Calculated properties

Manganese at an interstitial site (Mn_i) in zinc-blende Si0.5Ge0.5 (an ordered alloy, charge 0, spin 3/2, about C3v symmetry, nucleus: Si with 4 Ge at 2.40 Å, 9.91 Å from the atom with the most spin, mean of 3 alike) was studied in PBEsol on HSE06 geometries (remark: the ground state is unsure; the isotropic part lacks core polarization), where its isotropic ²⁹Si hyperfine coupling a equals 2.85 MHz and its axial ²⁹Si hyperfine coupling b (A∥ = a + 2b) equals 0.13 MHz.
Within DD-PBE0 on HSE06 geometries, a ruthenium atom occupying a silicon lattice site (Ru_Si) in 4H-SiC [P63mc] (4H polytype, charge +1, spin 1/2, on the hexagonal site of Si, about C1 symmetry, nucleus: Si with 4 C at 1.87 to 1.91 Å, 3.11 Å from the atom with the most spin) (remark: sensitive to the k-mesh; rough, as it's sensitive to the k-mesh; the isotropic part lacks core polarization) is found to have an isotropic ²⁹Si hyperfine coupling a of -18.3 MHz and an axial ²⁹Si hyperfine coupling b (A∥ = a + 2b) of -2.58 MHz.
A carbon atom occupying a silicon lattice site adjacent to a germanium atom occupying a silicon lattice site (C_Si–Ge_Si) in β-Si3N4 [P63/m] (charge +1, spin 1/2, about C1 symmetry, nucleus: Si with 4 N at 1.73 Å, 1.73 Å from the atom with the most spin) was studied in HSE06 hybrid DFT (remark: the isotropic part lacks core polarization), where its isotropic ²⁹Si hyperfine coupling a equals 31.8 MHz and its axial ²⁹Si hyperfine coupling b (A∥ = a + 2b) equals 0.55 MHz.
N on O's site next to S on O's site in alpha-quartz SiO2 [P3221] (charge 0, spin 1/2, about C1 symmetry, nucleus: Si with 3 O at 1.61 to 1.62 Å and 1 N at 1.69 Å, 1.69 Å from the atom with the most spin) was studied in r2SCAN on HSE06 geometries (remark: the isotropic part lacks core polarization), where its isotropic ²⁹Si hyperfine coupling a equals 36.9 MHz and its axial ²⁹Si hyperfine coupling b (A∥ = a + 2b) equals -0.79 MHz.
Zn on Si's site next to interstitial Ni in diamond cubic Si [Fd-3m] (charge -1, spin 1/2, about Cs symmetry, nucleus: Si with 1 Ni at 2.30 Å and 4 Si at 2.35 to 2.45 Å, 2.3 Å from the atom with the most spin) was studied in r2SCAN on HSE06 geometries (remark: the isotropic part lacks core polarization), where its isotropic ²⁹Si hyperfine coupling a equals -14.7 MHz and its axial ²⁹Si hyperfine coupling b (A∥ = a + 2b) equals -8.75 MHz.
A cobalt atom occupying a silicon lattice site (Co_Si) in sinoite (Si2N2O) (charge 0, spin 5/2, about C1 symmetry, nucleus: Si with 1 O at 1.60 Å and 3 N at 1.72 to 1.73 Å, 3.21 Å from the atom with the most spin) was studied in PBEsol on HSE06 geometries (remark: the isotropic part lacks core polarization), where its isotropic ²⁹Si hyperfine coupling a equals -5.01 MHz and its axial ²⁹Si hyperfine coupling b (A∥ = a + 2b) equals -0.91 MHz.
A silicon antisite on the hafnium site adjacent to hydrogen at an interstitial site (Si_Hf–H_i) in zircon-type HfSiO4 (charge 0, spin 1/2, about C1 symmetry, nucleus: Si with 3 O at 1.68 to 1.74 Å, part of the defect and with the most spin) was studied in DD-PBE0 on HSE06 geometries (remark: this charge is never the stable one; the isotropic part lacks core polarization), where its isotropic ²⁹Si hyperfine coupling a equals -2057 MHz and its axial ²⁹Si hyperfine coupling b (A∥ = a + 2b) equals -57.4 MHz.
Within PBEsol on HSE06 geometries, an aluminum atom occupying a silicon lattice site adjacent to an oxygen vacancy (Al_Si–V_O) in zircon-type ZrSiO4 (charge 0, spin 1/2, about Cs symmetry, nucleus: Si with 4 O at 1.63 to 1.65 Å, 5.51 Å from the atom with the most spin) (remark: the isotropic part lacks core polarization) is found to have an isotropic ²⁹Si hyperfine coupling a of -18.0 MHz and an axial ²⁹Si hyperfine coupling b (A∥ = a + 2b) of -0.54 MHz.